Calculated properties

| Crystal | Space group | Case | Functional | Result | lab value |
|---|---|---|---|---|---|
| FeMo | No. 123 | (3+3) SL | PBE | D_calc 9.181 g/cm3; average nearest-neighbor distance 2.592 angstrom; unit cell dimension a 3.074 angstrom; c lattice constant 8.719 angstrom; mean interatomic distance between molybdenum and its 8 nearest neighbouring atoms 2.662 angstrom; mean interatomic distance between iron and its 8 nearest neighbouring atoms 2.569 angstrom | FeMo (P42/mnm): density = 9 g/cm³ |
| NaBiTeSe | No. 156 | (4+4) SL | PBE | D_calc 4.726 g/cm3; average nearest-neighbor distance 2.869 angstrom; unit cell dimension a 5.174 angstrom; c lattice constant 26.58 angstrom; mean interatomic distance between tellurium and its 4 nearest neighbouring atoms 3.046 angstrom; mean interatomic distance between selenium and its 4 nearest neighbouring atoms 2.957 angstrom | - |
| 211 MAX phase Ti2AlC | - | - | PBEsol | D_calc 4.104 g/cm3; average nearest-neighbor distance 2.285 angstrom; unit cell dimension a 3.038 angstrom; c lattice constant 13.64 angstrom; mean interatomic distance between aluminum and its 12 nearest neighbouring atoms 2.954 angstrom | density = 4.1 g/cm³ (211 MAX phase), a = 3.04, c = 13.6 Å (MAX phase) |
| NaLiSb2Se4 | No. 25 | (3+3) SL | r2SCAN | D_calc 4.980 g/cm3; unit cell dimension a 5.757 angstrom; length of lattice vector b 12.17 angstrom; c lattice constant 8.412 angstrom; mean interatomic distance between lithium and its 6 nearest neighbouring atoms 2.911 angstrom; mean interatomic distance between sodium and its 6 nearest neighbouring atoms 2.962 angstrom | - |
| Y2MnNiCo2 | No. 51 | (1+1) SL | PBEsol | D_calc 7.618 g/cm3; average nearest-neighbor distance 2.616 angstrom; unit cell dimension a 5.042 angstrom; length of lattice vector b 5.089 angstrom; c lattice constant 6.954 angstrom; mean interatomic distance between manganese and its 6 nearest neighbouring atoms 2.487 angstrom | - |
| SbAsSSeI2 | No. 6 | (1+1) SL | PBE+D3(BJ) | D_calc 5.436 g/cm3; average nearest-neighbor distance 2.666 angstrom; unit cell dimension a 8.521 angstrom; length of lattice vector b 3.975 angstrom; c lattice constant 10.13 angstrom; conventional unit cell angle β 90.44 ° | - |
| In2GaAlAs4 | No. 8 | - | PBEsol | D_calc 5.117 g/cm3; average nearest-neighbor distance 2.497 angstrom; unit cell dimension a 13.80 angstrom; length of lattice vector b 4.158 angstrom; c lattice constant 7.190 angstrom; conventional unit cell angle β 100.1 ° | - |
| Cd2SiGeN4 | No. 156 | (2+2) SL | PBEsol | D_calc 6.229 g/cm3; average nearest-neighbor distance 1.877 angstrom; unit cell dimension a 3.193 angstrom; c lattice constant 23.04 angstrom; avg. NN distance (Ge) 1.749 angstrom; avg. NN distance (Si) 1.636 angstrom | - |
| TaWC2 | P3m1 | - | LDA | D_calc 12.40 g/cm3; average nearest-neighbor distance 2.016 angstrom; unit cell dimension a 3.260 angstrom; mean interatomic distance between carbon and its 4 nearest neighbouring atoms 2.041 angstrom | - |
| Sc4AlGaN6 | No. 47 | (1+1) SL | PBE | D_calc 4.612 g/cm3; average nearest-neighbor distance 2.167 angstrom; unit cell dimension a 3.114 angstrom; length of lattice vector b 4.491 angstrom; c lattice constant 9.283 angstrom; mean interatomic distance between gallium and its 6 nearest neighbouring atoms 2.194 angstrom | - |
| WN | P63/mmc | - | PBE | D_calc 16.02 g/cm3; average nearest-neighbor distance 2.177 angstrom; unit cell dimension a 2.857 angstrom; c lattice constant 11.61 angstrom; mean interatomic distance between tungsten and its 6 nearest neighbouring atoms 2.197 angstrom | WN (hexagonal, P-6m2): density = 15940 kg/m³ |
| NbMoNi6 | No. 25 | (1+1) SL | PBE | D_calc 9.264 g/cm3; average nearest-neighbor distance 2.508 angstrom; unit cell dimension a 4.248 angstrom; length of lattice vector b 5.069 angstrom; c lattice constant 4.504 angstrom; mean interatomic distance between niobium and its 12 nearest neighbouring atoms 2.596 angstrom | - |
| HfSnGeSiO8 | No. 3 | (2+2) SL | PBEsol | D_calc 7.281 g/cm3; average nearest-neighbor distance 1.786 angstrom; unit cell dimension a 4.766 angstrom; length of lattice vector b 10.55 angstrom; c lattice constant 4.771 angstrom; conventional unit cell angle β 90.03 ° | - |
| In2PSb | No. 115 | - | r2SCAN | D_calc 5.252 g/cm3; average nearest-neighbor distance 2.656 angstrom; unit cell dimension a 4.401 angstrom; c lattice constant 6.243 angstrom; mean interatomic distance between antimony and its 4 nearest neighbouring atoms 2.790 angstrom | - |
| CdMg3Se2S2 | No. 8 | (1+1) SL | r2SCAN | D_calc 3.379 g/cm3; average nearest-neighbor distance 2.489 angstrom; unit cell dimension a 15.21 angstrom; length of lattice vector b 4.154 angstrom; c lattice constant 7.188 angstrom; conventional unit cell angle β 118.2 ° | - |
| V2TaTiC4 | No. 13 | (2+2) SL | PBE | D_calc 7.981 g/cm3; average nearest-neighbor distance 2.111 angstrom; unit cell dimension a 5.243 angstrom; length of lattice vector b 6.070 angstrom; c lattice constant 5.254 angstrom; conventional unit cell angle β 109.5 ° | - |